formula & symmetry & case & functional & work function [eV] \\
\hline
PdF$_{4}$ (palladium tetrafluoride) & Fdd2, No. 43 & (100) facet, d$_{slab}$ = 11.5 Å & DFT-PBEsol & 8.57 \\
PtNiCu$_{3}$ & Imm2, No. 44 & (110) facet, d$_{slab}$ = 6.3 Å & DFT (r2SCAN) & 5.11 \\
Mg2MnGaN4 & Pmn21 & (010) surface, 11.4 Å film & DFT-PBEsol & 3.17 \\
beta-LiSn & I4$_{1}$/amd, No. 141 & (001) facet, d$_{slab}$ = 4.3 Å & DFT (r2SCAN) & 4.02 \\
HfZrCoNi & Amm2, No. 38 & (110) facet, d$_{slab}$ = 7.6 Å & HSE12s & 3.97 \\
Ti$_{4}$SnC$_{2}$P & P$\bar{6}$m2, No. 187 & (11$\bar{2}$0) facet, d$_{slab}$ = 6.3 Å & r2SCAN+D3(BJ)-ATM & 3.74 \\
La$_{3}$AlO & Cmcm, No. 63 & (100) facet, d$_{slab}$ = 7.6 Å & hybrid DFT (HSE06) & 2.20 \\
Nb$_{2}$TiSe$_{6}$ & - & two-dimensional crystal & hybrid DFT (HSE06) & 5.15 \\
BaMnPF & P4/nmm, No. 129 & (100) facet, d$_{slab}$ = 7.9 Å & LDA+U & 3.05 \\
Pt4Pd4Bi & I4/mmm & (100) surface, 4.2 Å film & hybrid DFT (HSE06) & 4.91 \\
Ti$_{5}$WRu$_{6}$ & - & film with its surfaces parallel to the (001) planes, film thickness ~13 Å, {110}-oriented with respect to the parent cubic axes, Rh in place of the outermost Ru & hybrid DFT (HSE06) & 4.68 \\
Ta6Nb & C2/m & (100) surface, 10.3 Å film & BEEF-vdW & 4.32 \\